First-principles data

amorphous SiC:H dielectric whose H atomic fraction is 42% (represented by Si<sub>40</sub>C<sub>44</sub>H<sub>60</sub>), reaction Si-C + H2O → Si-OH + H-C of one molecule with one Si-C bond, lowest found in a search over such bonds
functional: PBE0-D3(BJ) on r2SCAN+rVV10 geometries
remark: the same calculation in r2SCAN+rVV10 missed its lab check on reaction energies; the glass is a bond-switching model
reaction energy relative to the gas-phase molecule and the pristine glass (negative = exothermic): -1.56 eV

titanium nitride, P<sub>Ti</sub> center
functional: DFT (r2SCAN)
remark: not checked against measurements
trace of the relaxation volume tensor: -2.0 Å³
rate of change of formation energy with (001) in-plane biaxial tensile strain: 57 meV/%
∂E<sub>form</sub>/∂ε for [100] uniaxial loading with free lateral relaxation, tensile strain positive: 23 meV/%

InGaZnO<sub>4</sub> (amorphous), O atom (bonded to 2 Ga and 1 Zn; 2.72 Å from the defect) at an O vacancy (charge 0; the missing O was bonded to 1 In, 2 Ga and 1 Zn; nearest metals Ga at 1.5 Å, Ga at 1.7 Å, Zn at 2.2 Å, In at 2.4 Å and Ga at 3.5 Å)
functional: HSE06 on r2SCAN geometries
remark: such values missed their lab check; a learned potential made the glass
¹⁷O quadrupolar coupling constant C_Q: 6.12 MHz

amorphous SiO2 with 4.1 Si-CH3 per nm², Hf atom (in a molecule with no bond to the surface; bonded to 3 N and 5 C) of intact adsorbed HfCp(NMe2)3, coverage 0.69 per nm²
functional: r2SCAN ΔSCF on r2SCAN+rVV10 geometries
remark: not checked against measurements; one small patch, and a learned potential made the glass; less sure for a transition metal in a compound
binding-energy shift of the Hf 4f7/2 photoemission line relative to the Hf site bonded to 3 N and 5 C in the gas-phase HfCp(NMe2)3 precursor: -0.63 eV
initial-state part of the Hf 4f7/2 shift (relative to Hf bonded to 3 N and 5 C in gaseous HfCp(NMe2)3): -0.06 eV
final-state (screening) part of the Hf 4f7/2 shift (relative to Hf bonded to 3 N and 5 C in gaseous HfCp(NMe2)3): -0.57 eV

gaseous Co(C5Me5)2
functional: PBE0-D3(BJ)
total dipole moment: 0.00 D
ε<sub>HOMO</sub>: -3.61 eV
calculated ΔE<sub>HOMO</sub>-LUMO: 3.07 eV
ZPE: 1165.1 kJ mol⁻¹
S°_298: 707 J/(mol K)
harmonic wavenumber of the strongest infrared band: 3035 cm^-1

decomposition of adsorbed CHC(CH)O to adsorbed CHCO and adsorbed CH on the Ru(10-15) surface
functional: RPBE//rev-vdW-DF2
forward activation barrier from the adsorbed reactant: 0.89 eV

amorphous indium gallium zinc oxide with an atomic ratio of In:Ga:Zn = 2:1:1, O atom (bonded to 1 In, 1 Ga and 1 Zn at 1.84 to 2.07 Å), defect-free, quenched sample 1
functional: LAK on r2SCAN geometries
remark: such values missed their lab check; a learned potential made the glass
¹⁷O quadrupolar coupling constant C_Q: 4.54 MHz

dissociation of cyclo[CH<sub>2</sub>CH<sub>2</sub>CHCHCH]* into CpH* and H* on the Cu(111) surface
functional: RPBE//rev-vdW-DF2
forward activation barrier from the adsorbed reactant: 0.69 eV

amorphous ternary oxide containing indium and gallium in a mole ratio of 1 to 1, Ga atom (bonded to 4 O; 4.00 Å from the defect) at an O vacancy (charge 0; the missing O was bonded to 2 In and 1 Ga; nearest metals Ga at 1.7 Å, In at 1.9 Å, In at 2.0 Å, Ga at 3.7 Å and In at 3.7 Å)
functional: LAK on r2SCAN geometries
remark: such values missed their lab check; a learned potential made the glass; the structure isn't a minimum in HSE06
⁷¹Ga C_Q: -19.5 MHz

SiCl* + H* → HCl* + Si* on an Si-terminated NiSi<sub>2</sub>(111) slab
functional: harmonic transition-state theory on optB88-vdW//rev-vdW-DF2
remark: the same calculation in rev-vdW-DF2 missed its lab check on barriers
200 °C forward rate constant per site at unit coverages, log10(k/s⁻¹): 0.9
300 °C forward rate constant per site at unit coverages, log10(k/s⁻¹): 3.0
400 °C forward rate constant per site at unit coverages, log10(k/s⁻¹): 4.5
base-10 logarithm of the per-site reverse rate constant in s⁻¹ at 300 °C and unit coverages: 9.2

gaseous Cu(OH)2, name: dihydroxocopper
functional: CCSD(T)//ωB97X-D3(BJ)
remark: not checked against measurements
vertical ionization potential: 10.54 eV
adiabatic ionization potential: 10.40 eV
VEA: 2.58 eV
adiabatic electron affinity (AEA): 2.71 eV
vertical photodetachment energy of the anion: 3.14 eV

a free-standing (211) film of 5 cation layers cut from antipolar orthorhombic (Pbca) ZrO2, indexed on a 10.1 × 5.3 × 5.1 Å cell, at +3% biaxial strain, bare
functional: r2SCAN+rVV10
remark: not checked against measurements
in-plane stress along the 7.54 Å cell edge in the bulk crystal at the same strain (tensile positive): 9.95 GPa
tension-positive in-plane stress of the strain-matched bulk at right angles to the 7.54 Å cell edge: 10.37 GPa
magnitude of the in-plane shear stress along the 7.54 Å cell edge in the bulk crystal at the same strain: 0.91 GPa
surface stress along the 7.54 Å cell edge (tensile positive): -0.58 N/m
tension-positive surface stress at right angles to the cell's 7.54 Å side: -3.09 N/m
absolute value of the shear surface stress τ<sub>xy</sub> with x parallel to the 7.54 Å lattice vector: 2.36 N/m

otherwise H-passivated (110) surface of Si, band of the bend of GeH bonded to Ge and two Si (2 modes per cell) at the reacting site after the step SiH4(g) → SiH3* + H* (at two bonded surface atoms (bare Ge and bare Ge)), 1.3 nm² cell
functional: rev-vdW-DF2
remark: the product may have lower forms
harmonic freq. (intensity-weighted avg.): 556 cm^-1

HCl-covered hydroxylated monoclinic HfO<sub>2</sub>(-111) (terminal OH 2.3 nm⁻², bridging OH 2.3 nm⁻², HCl 3.1 nm⁻²), 1.31 nm² cell
functional: rev-vdW-DF2//r2SCAN+rVV10
remark: a rebuilt layer, which a real surface needn't reach
ΔE<sub>vac</sub> vs. the unmodified surface (referenced to the potential deep in the slab): 0.51 eV

bare W(110) slab, reaction [C2H3O2]* + Mo(C6H6)2 → [C2H3O2]Mo(C6H6)* + C6H6 at a full inhibitor layer of acetic acid (bound by AcOH → C2H3O2* + ½ H2; 7.4 per nm²), 1.48 nm² cell, gas at 10 Pa
functional: transition-state theory on optB88-vdW//r2SCAN+rVV10
remark: not checked against measurements; a lower path may exist; from a constrained structure, not a true saddle; with estimated vibrations
Arrhenius activation energy of the reaction from the adsorbed state at 250 °C: 2.15 eV
lg(k/s⁻¹) for the reaction starting from the adsorbed state, 250 °C: -8.8
log10 k<sub>r</sub> (reverse reaction, k<sub>r</sub> in s⁻¹) at 250 °C: 0.6

Co(CH<sub>2</sub>CHCH<sub>2</sub>)(CO)<sub>3</sub> adsorbate on the Al/Co-terminated CoAl(110) facet
functional: rev-vdW-DF2
remark: this method missed its lab check
adsorption energy, with more negative values meaning stronger binding: -0.61 eV
formation energy taking Co(s), CH<sub>4</sub>(g), H<sub>2</sub>O(g) and H<sub>2</sub>(g) as the reference states: 8.44 eV